Calculated properties

Q: What does r2SCAN give for the (0001) facet of Ta5S8 [P6_3/mmc] (terminated by half a layer of Ta, with 4 S beneath)?
A: The surface energy is 1.00 J m⁻².

Q: What does HSE06 give for Mo on V's site in tetragonal zircon BiVO4 [I41/amd] (remark: further charges may be stable)?
A: The (+/0) CTL above the VBM is 2.92 eV and the (+/0) CTL below the CBM is 0.82 eV.

Task: estimate the r2SCAN result for the (1 1 1) facet of LaB6 [Pm-3m] (terminated by 3 B, with La beneath).
Answer: direction-averaged surface stress (tensile positive) 0.7 N/m

Q: What does r2SCAN+rVV10 give for TaNS [R-3m]?
A: The formation enthalpy is -1.27 eV/atom.

Task: estimate the r2SCAN result for the (0 0 1) facet of Ca2Co6P5 [I4/mmm] (Ca-terminated, with P, 2 Co and P beneath).
Answer: work function 2.60 eV

Q: What does r2SCAN give for the (1 0 1) facet of MgCuAs [P4/nmm] (Mg-terminated, with Cu beneath)?
A: The direction-averaged surface stress (tensile positive) is -0.4 N/m.

Q: What does DD-RSH-CAM give for a beryllium self-interstitial in CdBeTe2 [I-42d] (remark: further charges may be stable)?
A: The (2-/3-) CTL above the VBM is 2.95 eV and the (2-/3-) CTL below the CBM is 0.06 eV.

Q: What does r2SCAN give for the (1 0 0) facet of Mg2PdIn [P4/mmm] (terminated by half a layer of PdIn, with 2 Mg beneath)?
A: The surface energy is 1.07 J m⁻².

Experiment gives Y6WO12 (R-3) a formation enthalpy of -3.6515 eV/atom. Experiment gives Y6WO12 (Fm-3m) a density of 6000 kg/m³.
Task: estimate the r2SCAN result for Y6WO12 [R-3].
Answer: convex hull distance ΔE_hull 0.0 meV per atom, cohesive energy per atom 7.14 eV/atom, volumetric mass density 5.89 g/cm³ and energy of formation including the spin-orbit interaction -3.624 eV/atom

Task: estimate the r2SCAN result for the (2 1 0) facet of CaAuIn [Pnma] (Au-terminated, with Ca beneath).
Answer: direction-averaged surface stress (tensile positive) 0.6 N/m

Q: What does r2SCAN with HSE06 band edges give for Li on Hf's site in HfO2 [Pca21]?
A: The E_ZPL (electron capture, initial charge -1) is 4.32 eV, the Franck–Condon shift for electron capture at charge -1 is 3.86 eV, the average phonon energy ⟨ħω⟩ for electron trapping at a defect of charge -1 is 59 meV, the lower bound on the Huang–Rhys factor S for electron capture in charge state -1 is 65.2 and the classical barrier for nonradiative electron capture in the -1 charge state is 0.01 eV.

Q: What does HSE06 give for hydrogen at an interstitial site in Nd(IO3)3 [P2_1/c] (remark: 4f levels left out)?
A: The (+/-) CTL above the VBM is 3.22 eV and the (+/-) CTL below the CBM is 1.68 eV.

Task: estimate the r2SCAN result for the (10-17) facet of ordered MgSe0.5S0.5 [R-3m] (terminated by half a layer of Se, with Mg beneath).
Answer: direction-averaged surface stress (tensile positive) 0.9 N/m

Q: What does r2SCAN give for the (0 0 1) facet of KCa(NH2)3 [P2_1/c] (H-terminated, with NH (out of NH3), 2 H (out of NH3), N and K beneath)?
A: The calculated band gap at the surface is 2.74 eV.

Task: estimate the r2SCAN with HSE06 band edges result for interstitial H in Rb2NaAl6F21 [C2] (remark: By its imaginary polar vibration the perfect crystal would distort at 0 K, and these numbers are for the undistorted form).
Answer: (+/0) CTL above the VBM 6.84 eV, (+/0) CTL below the CBM 2.72 eV, (0/-) CTL above the VBM 6.91 eV and (0/-) CTL below the CBM 2.66 eV

Q: What does r2SCAN give for a random alloy of Co0.492Rh0.508 [Fm-3m]?
A: The mixing energy per atom (ΔE_mix) is 43.5 meV per atom, the regular solution parameter Ω is 0.174 eV per shared site, the total spin moment per atom is 1.37 μ_B/atom, the volumetric mass density is 10.67 g/cm³ and the relative volume of mixing ΔV_mix/V_Vegard is 3.3 %.